Calculated properties

Q: What does PET-OMat-S+D3(BJ) (machine-learned potential) give for Ca substituting for La in La2ZrO5 in Cmcm (1 in 8)?
A: The substitution energy E_sub is 2.90 eV.

Task: estimate the r2SCAN+rVV10 result for In(Sn) (next to 3 S) in ordered SnS0.5Se0.5 in R3m, #160 (substitution level 1/14) (remark: doubtful: it includes the strain energy of another functional's geometry).
Answer: substitution energy E_sub -0.21 eV

Q: What does WC give for Cd(In) (next to 2 Ga and 10 In) in GaIn6 in C2/m, #12 (substitution level 1/24) (remark: doubtful: it includes the strain energy of another functional's geometry)?
A: The substitution energy E_sub is 0.14 eV.

Q: What does hybrid DFT (HSE06) give for As(O) (5-fold site) in gurimite (barium orthovanadate) (substitution level 1/16)?
A: The substitution energy E_sub is 6.38 eV.

Task: estimate the DFT (r2SCAN) result for Br(S) in ZrPS in C2/m, #12 (substitution level 1/10).
Answer: substitution energy E_sub 0.27 eV

Q: What does DFT (r2SCAN) give for Si(Sn) in SnTlFe2O6 in R3, #146 (substitution level 1/4)?
A: The substitution energy E_sub is -2.37 eV.

Q: What does r2SCAN+SOC give for Ta(Ti) in Cu3Au-type Pt3Ti (substitution level 1/8) (remark: doubtful: it includes the strain energy of another functional's geometry)?
A: The substitution energy E_sub is 1.12 eV.

Task: estimate the hybrid DFT (HSE06) result for Mo(Zr) (11-fold site) in SnZr2 in P63/mmc, #194 (substitution level 1/24).
Answer: substitution energy E_sub 2.04 eV

Task: estimate the r2SCAN+SOC result for Ge(Si) in Co3ZrSi2 in P6/mmm, #191 (substitution level 1/12) (remark: doubtful: it includes the strain energy of another functional's geometry).
Answer: substitution energy E_sub 1.00 eV

Task: estimate the r2SCAN+rVV10 result for Rb(Fr) in ScFrSe2 in P63/mmc, #194 (substitution level 1/8).
Answer: substitution energy E_sub -0.09 eV

Task: estimate the hybrid DFT (HSE06) result for Sb(As) (next to 4 Ga) in ordered In0.375Ga0.625As in Fmm2, #42 (substitution level 1/16) (remark: doubtful: it includes the strain energy of another functional's geometry).
Answer: substitution energy E_sub 0.50 eV

Q: What does DFT (r2SCAN) give for In(Pd) in PdSc in Pm-3m, #221 (substitution level 1/16)?
A: The substitution energy E_sub is 1.04 eV.

Task: estimate the DFT (r2SCAN) result for S(O) in SnYBa2O6 in Fm-3m, #225 (substitution level 1/18).
Answer: substitution energy E_sub 0.97 eV

Q: What does DFT (r2SCAN) give for As(Se) (site 3 of 4) in ZnCd5S2Se4 in Cm, #8 (substitution level 1/12)?
A: The substitution energy E_sub is 2.28 eV.

Q: What does PET-OMat-S (machine-learned potential) give for Sb(Sn) (next to 4 Ag, 2 Cu and 8 Ni) in Sn4Cu3AgNi8 in P4/mmm, #123 (substitution level 1/8)?
A: The substitution energy E_sub is 0.22 eV.

Q: What does GAM give for K(Sr) in Al6Zn2Sr in P4/mmm, #123 (substitution level 1/4) (remark: doubtful: it includes the strain energy of another functional's geometry)?
A: The substitution energy E_sub is 1.62 eV.

Q: What does DFT (LDA) give for Hf(Ti) (site 4 of 5) in VTi5C2N4 in Cm, #8 (substitution level 1/15) (remark: doubtful: it includes the strain energy of another functional's geometry)?
A: The substitution energy E_sub is 0.14 eV.

Q: What does MACE-MPA-0 (machine-learned potential) give for I(S) (site 2 of 3) in Li3PS4 (lithium thiophosphate) in Pmn21, #31 (substitution level 1/16)?
A: The substitution energy E_sub is 0.90 eV.

Q: What does vdW-DF3-opt1 give for Ta(Y) (16-fold site) in Zn2Cu7Y3 in C2/m, #12 (substitution level 1/9) (remark: doubtful: it includes the strain energy of another functional's geometry)?
A: The substitution energy E_sub is 1.76 eV.

Task: estimate the SCAN+rVV10 result for Cl(C) in Nb2CN in P63/mmc, #194 (substitution level 1/8) (remark: doubtful: it includes the strain energy of another functional's geometry).
Answer: substitution energy E_sub 0.81 eV

Q: What does PET-OMat-S+D3(BJ) (machine-learned potential) give for Se(I) (site 3 of 4) in HgI2Cl in P1, #1 (substitution level 1/16)?
A: The substitution energy E_sub is 1.33 eV.

Task: estimate the MACE-MPA-0 (machine-learned potential) result for Rh(Co) in Heusler AlCo2Ti (substitution level 1/16).
Answer: substitution energy E_sub -0.66 eV

Task: estimate the DFT (r2SCAN) result for Sc(Ca) (site 3 of 3) in Ga2Ca5N4 in P21/c, #14 (substitution level 1/20).
Answer: substitution energy E_sub -1.86 eV

Q: What does DFT-PBEsol give for Hf(Co) in C15 Co2Nb in Fd-3m, #227 (substitution level 1/16)?
A: The substitution energy E_sub is 0.82 eV.